{"compound": "CuGe2P3", "space_group": "Imm2", "system": "(100) surface, 7.6 Å film", "method": "r²SCAN+rVV10", "calculated electronic band gap [eV]": 0.00, "observed": "bulk CuGe2P3 (phase not stated): band gap = 0.9 eV (298 K)"}
{"compound": "SnMoO4(110) slab", "space_group": "I41md, #109", "system": "4.7 Å thick layer", "method": "r²SCAN", "remark": "not the ground state", "calculated electronic band gap [eV]": 3.03}
{"compound": "RuS", "space_group": "P4/nmm, #129", "system": "two-dimensional (2D) nanosheet, 2-layer", "method": "vdW-DF2", "calculated electronic band gap [eV]": 0.00}
{"compound": "MoPtPdNi", "space_group": "P4mm", "method": "HSE", "calculated electronic band gap [eV]": 0.00}
{"compound": "LiBC", "space_group": "P63/mmc, #194", "method": "HSE06@PBE", "calculated electronic band gap [eV]": 1.57}
{"compound": "ZrTiB4(11-20) slab", "space_group": "P6/mmm, #191", "system": "7.7 Å thick layer", "method": "GAM", "calculated electronic band gap [eV]": 0.00}
{"compound": "YFePdSi2(100) slab", "space_group": "I-4m2, #119", "system": "11.8 Å thick layer", "method": "HISS", "calculated electronic band gap [eV]": 0.00}
{"compound": "Ag3Ga2AlS6", "space_group": "I-4", "method": "r²SCAN", "calculated electronic band gap [eV]": 1.85}
{"compound": "La2PdNiSb2", "space_group": "P-6m2", "system": "(11-20) surface, 4.5 Å film", "method": "HSE", "calculated electronic band gap [eV]": 0.94}
{"compound": "NaLiO2(11-20) slab", "space_group": "P63/mmc, #194", "system": "8.2 Å thick layer", "method": "WC", "calculated electronic band gap [eV]": 1.57}
{"compound": "BaMgS2(100) slab", "space_group": "Pnma, #62", "system": "14.3 Å thick layer", "method": "r²SCAN", "calculated electronic band gap [eV]": 1.43}
{"compound": "Au2SnBi", "space_group": "Pmmn", "system": "(100) surface, 8.8 Å film", "method": "HISS+SOC", "calculated electronic band gap [eV]": 0.00}